First-principles data

Calculations on initially bare 4H-SiC(11-20) after adsorption of 7.5 HBr per nm² (A = 1.07 nm² per surface cell) with r²SCAN+rVV10 yield a mean Bader charge (added H bonded to 1 C) of 0.09 e and a mean H-C bond length (added H bonded to 1 C) of 1.095 Å.
Calculations on the oxygen vacancy with an added fluorine atom near the interface of monoclinic HfO2(001) deposited on amorphous SiO2 (defect depth 0.8 Å from interface 2, host m-HfO2) with HISS (remark: one site in one model; includes a wider rearrangement of the stack; the same calculation in HSE06 missed its lab check) yield a transition level above valence band of monoclinic HfO2 (0/-1) of 5.91 eV.
With HSE06 on r²SCAN geometries, we obtain for rutile GeO2 (P42/mnm) doped with Ta on 4.17% of the Ge sites (1.5×10²¹ cm⁻³) (periodic dopants in charge state q = 0, undoped lattice parameters from r2SCAN, w/o SOC) (remark: not checked against measurements) a shift of the valence band edge on doping (aligned at the host's cores) of -0.012 eV, a spectral weight kept by the valence band edge of 99 %, a share of the valence band edge on Ta of 0.1 %, a spin splitting of the valence band edge (minority minus majority) of -0.003 eV, a shift of the conduction band edge on doping (aligned at the host's cores) of 0.199 eV and a spectral weight kept by the conduction band edge of 93 %.
With rev-vdW-DF2 with HSE06 band edges, we obtain for Br on P's site in InAlP2 [P-4m2] (with the pure elements as reservoirs) (remark: not checked against measurements) a formation energy with Fermi level in mid gap of 1.22 eV and a most stable charge with Fermi level in mid gap of 2 e.
Calculations on Mn replacing W at the coherent twin interface with (112) twin plane in W [Im-3m, #229] with PBEsol on r²SCAN geometries (remark: not checked against measurements; this method finds another magnetic state) yield a segregation energy (on the site nearest the fault plane, negative if bound) of -0.033 eV and a segregation energy (on the lowest site near the fault, negative if bound) of -0.260 eV.
With transition-state theory with Eckart tunneling on ωB97M-V//ωB97X-D3(BJ), we obtain for the gas-phase formation of WBr4I and HBr from WBr5 and HI by protonolysis (remark: this method missed its lab check on rates; strong spin-orbit coupling is left out) a log10 of the rate constant in cm³ molecule⁻¹ s⁻¹ (100 °C, high-pressure limit) of -17.6, a log10 of the rate constant in cm³ molecule⁻¹ s⁻¹ (200 °C, high-pressure limit) of -16.8, a log10 of the rate constant in cm³ molecule⁻¹ s⁻¹ (300 °C, high-pressure limit) of -16.3 and a log10 of the rate constant in cm³ molecule⁻¹ s⁻¹ (400 °C, high-pressure limit) of -15.9.
Calculations on ZrO2:Sn (Pca2₁, Sn on 6.25% of cation sites) ((111) thin film, 0% epitaxial strain, one Zr30Sn2O64 SQS supercell, lowest unconstrained path found for ferroelectric switching of 32 f.u.) with r²SCAN+rVV10 yield a volume per cation site (at the transition state) of 33.99 Å³ and a calculated band gap (at the transition state) of 4.50 eV.
With DD-r²SCAN, we obtain for the point defect Zr_Ga in zinc-blende GaP (total magnetic moment 0 μB for q = +1 and 1 μB for q = 0) (remark: such barriers missed their lab check, and real ones can be far lower) a Marcus capture barrier (electron capture at charge +1) of 2.12 eV.
With HSE06-D3(BJ)//r²SCAN+rVV10, we obtain for the etch step *AlF2 + *O + HF(g) + HF(g) → *AlF2-F + *O-H + HF(g) (HF splitting its H-F bond over AlF2 and O, with a second HF as the proton's relay) on fluorinated α-Al2O3(0001) with 5.1 terminal F and 5.1 μ-F per nm² (1.37 nm² slab model) (remark: not checked against measurements; a barrierless path may exist; a better way to the gas may need less; a higher saddle may lie on the way; other bonds change too; the molecule first splits at other atoms; the saddle covers only a later part of the step) an overall barrier (largest rise from any state to a later one, desorption included) of 1.12 eV.
Calculations on an O atom (bonded to 1 In and 2 Ga; 2.81 Å from the defect) at interstitial H (charge +1; as a hydroxyl; nearest metals Ga at 2.3 Å, In at 2.7 Å, Ga at 3.1 Å, In at 3.3 Å and Ga at 3.3 Å) in amorphous In-Ga oxide (In:Ga = 1:2) with r2SCAN (remark: such values missed their lab check; a learned potential made the glass) yield a quadrupole coupling C_Q of ¹⁷O of 5.68 MHz and a field-gradient asymmetry η of 0.43.
Calculations on Se-doped BAs (F-43m, 5.7×10²⁰ cm⁻³, 1.56% of As sites substituted) (neutral dopants in a periodic supercell, undoped r2SCAN lattice parameters) with r2SCAN (remark: not checked against measurements) yield a mean linear lattice strain if the cell were freed of 0.022 %, a linear lattice strain per dopant density of 0.39 Å³ and a calculated change in the band gap from the dopants' lattice strain alone of 0.001 eV.
With B3LYP-D4/C-PCM with no outer waters, we obtain for [Al(C8H4O4)(H2O)4]+ in water (octahedral, singlet, ligand bound by 2 carboxyl O; ligand, in any protonation state: phthalate) a O-H bond length of the most positive H of 0.972 Å, a zero-point energy of 551.9 kJ/mol and a coordination number of Al of 6.